First-principles data

A Ga atom (bonded to 5 O; 3.77 Å from the defect) at an O vacancy holding one H (charge +1; as H on metal; the missing O was bonded to 1 In and 3 Zn; nearest metals Zn at 1.9 Å, Zn at 2.0 Å, In at 2.0 Å, Zn at 2.8 Å and Zn at 3.3 Å) in InGaZnO4 in the amorphous state was studied in LAK on r²SCAN geometries (remark: such values missed their lab check; a learned potential made the glass; includes a lasting rearrangement of the glass), where its quadrupole coupling C_Q of ⁷¹Ga equals -3.3 MHz.

An O atom (bonded to 1 Ga and 3 Zn; 2.83 Å from the defect) at interstitial H (charge -1; as H on metal; nearest metals Zn at 1.7 Å, Zn at 1.8 Å, Zn at 2.4 Å, Zn at 2.6 Å and Zn at 2.6 Å) in amorphous indium gallium zinc oxide with an atomic ratio of In:Ga:Zn = 1:1:4 was studied in DFT (r2SCAN) (remark: not checked against measurements; a learned potential made the glass; usually not the lowest form at this charge; without the cell's charged background, about 0.2 eV higher per unit of positive charge; with the core hole its sign may differ), where its initial-state O 1s binding-energy shift (relative to its element's mean in the defect-free film) equals 0.22 eV and its initial-state O 1s binding-energy shift (relative to the same atom without the defect) equals 0.20 eV.

Within DD-RSH-CAM, Ga-site Mg in alpha-gallium sesquioxide is found to have a distance from the Mg atom to its nearest neighbour, O (charge +1) of 1.92 Å, a displacement of the Mg atom from the lattice site (charge +1) of 0.23 Å, a distance from the Mg atom to its nearest neighbour, O (charge 0) of 1.99 Å, a displacement of the Mg atom from the lattice site (charge 0) of 0.12 Å, a distance from the Mg atom to its nearest neighbour, O (charge -1) of 2.00 Å and a displacement of the Mg atom from the lattice site (charge -1) of 0.02 Å.

Within optB88-vdW//rev-vdW-DF2, the reaction Al(CH3)Br2* → AlBr2* + CH3* on Al-terminated Al3Ti(110) (remark: this method puts whole depositions too far uphill) is found to have a reaction energy (each species adsorbed separately) of 0.31 eV.

Within PBEsol on HSE06 geometries, an O vacancy with added 2 F (charge 0; 0.5 Å into the amorphous Al2O3 from the interface; nearest its centre are F at 0.9 Å, F at 1.4 Å and Al at 1.6 Å) in a stack of a-Al2O3-coated a-InGaZnO4 (remark: atoms' shifts narrowly missed their lab check; one small model of the interface; includes a wider rearrangement of the stack; atoms move off their sites) is found to have an initial-state O 1s binding-energy shift caused by the defect (one atom 3.2 Å from the defect's centre) of 0.33 eV, an initial-state In 3d binding-energy shift caused by the defect (one atom 3.3 Å from the defect's centre) of 0.42 eV, an initial-state O 1s binding-energy shift caused by the defect (one atom 3.4 Å from the defect's centre, the lower in value of 2 sorts there) of -0.48 eV, an initial-state O 1s binding-energy shift caused by the defect (one atom 3.4 Å from the defect's centre, the higher in value of 2 sorts there) of 0.19 eV, an initial-state Al 2p binding-energy shift caused by the defect (one atom 3.4 Å from the defect's centre) of 0.14 eV and an initial-state Al 2p binding-energy shift caused by the defect (one atom 3.5 Å from the defect's centre) of 0.56 eV.

[VOCl2(OH)2]2− in water (trigonal bipyramidal, doublet) was studied in B3LYP-D4/C-PCM with no outer waters, where its highest harmonic wavenumber equals 3768 cm-1.

Within DFT (r2SCAN), tetragonal (P42/nmc) Hf0.5Zr0.5O2 with Pb on 3.12% of the cation sites and compensating vacancies on 1.56% of the O sites (stress-free, one quasi-random Zr16Hf15PbO63 cell) (remark: the same calculation in r2SCAN+rVV10 missed its lab check; the tetragonal cell has distorted in this method) is found to have an energy relative to the polar Pca21 phase of 46.3 meV per formula unit.

an O vacancy capturing one H in amorphous Ga-Zn-O (Ga:Zn = 5:1) (site mean) was studied in DD-PBE0 (remark: a learned potential made the glass; not checked against measurements), where its reaction energy per H of filling the vacancy from H2 gas (negative if favourable) (charge 0 when empty and +1 when filled, Fermi level at the conduction band minimum) equals 0.94 eV and its reaction energy per H of filling the vacancy from H2 gas (negative if favourable) (charge +2 when empty and +1 when filled, Fermi level at the conduction band minimum) equals -1.64 eV.